{"compound": "Zn2Au5Pt", "space_group": "R3m", "system": "dopant pair: middle", "method": "HSE06", "remark": "doubtful", "near-Fermi-level density of states (DOS, window half-width ≈ 0.4 eV) [states/eV per atom]": 0.288}
{"compound": "Ag2Au4Pd5", "space_group": "P-1", "method": "r2SCAN", "near-Fermi-level density of states (DOS, window half-width ≈ 0.4 eV) [states/eV per atom]": 0.569}